First-principles data

Calculations on the gas-phase reaction Ag(hfac)(NCMe) → Ag(hfac) + MeCN (NCMe: acetonitrile, hfac: hexafluoroacetylacetonato) with a collision-limit estimate on ωB97M(2)//PBE0-D3(BJ) (remark: not checked against measurements) yield an upper-limit estimate of log10(k_∞ / s⁻¹) at T = 200 °C of 5.5, an upper-limit estimate of log10(k_∞ / s⁻¹) at T = 300 °C of 7.4 and an upper-limit estimate of log10(k_∞ / s⁻¹) at T = 400 °C of 8.8. Calculations on the reaction O-[C3H9Si]* + MoCp2H2 → O-MoH(C5H5)2* + [C3H9Si]H (MoCp2H2 = bis(cyclopentadienyl)dihydridomolybdenum) at a full inhibitor layer of (dimethylamino)trimethylsilane (bound by SiMe3(NMe2) + H* → SiC3H9* + C2H7N; 2.8 per nm²) on a-SiO2 with an OH site density of 4.1 sites/nm² (1.45 nm² cell, gas at 10 Pa) with transition-state theory on rev-vdW-DF2//r2SCAN+rVV10 (remark: not checked against measurements; a spectator ligand has slipped on or left its metal; one patch of a glass that a learned potential made; the slab has a lower form; with estimated vibrations) yield an Arrhenius activation energy of the reaction from the adsorbed state at 250 °C of 3.54 eV, a log10 of the forward rate constant from the adsorbed state (s⁻¹) at 250 °C of -21.3, a decadic logarithm of the reverse reaction rate constant, k in s⁻¹, at 250 °C of -3.2 and a log10 γ (γ = reaction probability per collision) at 250 °C of -34.5. Calculations on Al(CH3)F_ads → Al(CH3)_ads + F_ads on aluminum-terminated Al3Ti(110) with RPBE//rev-vdW-DF2 (remark: this method puts whole depositions too far uphill) yield a reaction energy relative to isolated adsorbed species, without coadsorbate interactions of 0.41 eV. With hybrid DFT (HSE06), we obtain for a pristine In–O bond near the a-SiO2/a-InGaZnO4 interface (structural model 2) (0.4 Å into the amorphous SiO2 from interface 1, total charge 0, reaction: In-O + NH3 → In-NH2 + H-O) (remark: one path at one site in one model; the bonds that change differ from those named; may include a change elsewhere in the stack; not checked against measurements) an energy of the reaction-path starting point relative to the neutral site and NH3 at infinite separation of -0.34 eV, an E_TS − E(site⁰) − E(NH3, gas) of 2.63 eV and a FS energy referenced to the separated reactants, neutral site and gas-phase NH3 of 2.48 eV. Calculations on the reaction N-H* + Ru(C6H6)(chd) → N-Ru(C6H6)(chd·H)* (Ru(C6H6)(chd) = (benzene)(1,3-cyclohexadiene)ruthenium) at a full inhibitor layer of acetylacetone (enol) (bound by Hacac + NH2* → C5H7O2* + NH3; 3.4 per nm²), less one molecule per cell, on a-Si3N4 with 4.3 NH2/nm² and 4.3 NH/nm² (1.16 nm² cell) with optB88-vdW//r2SCAN+rVV10 (remark: not checked against measurements; a spectator ligand has slipped on or left its metal; an unconfirmed saddle; its edge-sharing tetrahedra may be unusually reactive; one patch of a glass that a learned potential made; the slab has a lower form) yield a TS energy relative to separated reactants of 1.56 eV, an E_TS − E_IS, with the adsorbed state as initial state (IS) of 2.43 eV and a shift of the transition-state energy by the inhibitor, inhibited less uninhibited surface, each at its best site of 0.97 eV. With ωB97M-V/C-PCM//B3LYP-D4, we obtain for the aqueous-phase Si-O bond-breaking reaction between the HF2⁻ anion and Si(OH)3-OH (1 further explicit water, etchant at 1 mol/L, associative path) (remark: this method missed its lab check; with so few waters the separated reactants lie too high, so the etchant seems too reactive) a maximum Gibbs energy rise from the reactants or any minimum to a later transition state at 25 °C of 37.6 kJ/mol and a log10 of the pseudo-first-order Eyring rate constant per bond in s⁻¹ at 25 °C and 1 mol/L etchant of 6.2. Calculations on electron-impact ion-pair formation from gas-phase Ga(O2CH) giving Ga⁺ + O2CH⁻ with ωB97M-V//ωB97X-D3(BJ) (remark: not checked against measurements) yield a minimum energy thermochemically required for the reaction at 0 K of 7.23 eV. With scalar-relativistic r2SCAN, we obtain for a two-atom system of uncharged Zr and Xe in free space (lowest electronic state found, head-on collision, by centre-of-mass energy) (remark: not checked against measurements) a classical turning point at 300 eV of 0.977 angstrom, a classical turning point at 1000 eV of 0.708 angstrom and a classical turning point at 3000 eV of 0.504 angstrom.